Simulation summary

Compound  Space group  Case  Method  Remark  Result
Sc2As  No. 129  (001) surface, 7.4-Å-thick slab  TASK  -  density of states within about 0.2 eV of the Fermi level 0.845 states/eV per atom
Y2FeNiGe4  Amm2  -  PBEsol  -  density of states within about 0.2 eV of the Fermi level 0.633 states/eV per atom; shear modulus (Hill average) 35.35 GPa; Young's modulus (Hill average) 95.99 GPa; Poisson's ratio (Hill average) 0.358; longitudinal speed of sound in a polycrystal 4.782 km/s; transverse speed of sound in a polycrystal 2.252 km/s
Hf5In  No. 189  (10-10) surface, 9.4-Å-thick slab  HSE06  -  density of states within about 0.2 eV of the Fermi level 0.719 states/eV per atom
tetragonal MnRh2Sb  -  (100) surface, 4.1-Å-thick slab  PBEsol  -  density of states within about 0.2 eV of the Fermi level 0.712 states/eV per atom; spin polarisation near the Fermi level 10.36 %; largest spin moment on one atom 4.061 μB
BaSrAg2Zn2  No. 164  (11-20) surface, 6.9-Å-thick slab  HSE06  doubtful  density of states within about 0.2 eV of the Fermi level 0.538 states/eV per atom
RhAl8  No. 139  (110) surface, 11.9-Å-thick slab  PBEsol  -  density of states within about 0.2 eV of the Fermi level 0.518 states/eV per atom
NiTeS  No. 156  -  MGGAC  -  density of states within about 0.2 eV of the Fermi level 0.394 states/eV per atom; mean Fermi velocity 5.007 10⁵ m/s
MgScCu2  -  (10-10) film, about 11 Å thick (on the ordered crystal's own axes)  HISS+SOC  -  density of states within about 0.2 eV of the Fermi level 0.505 states/eV per atom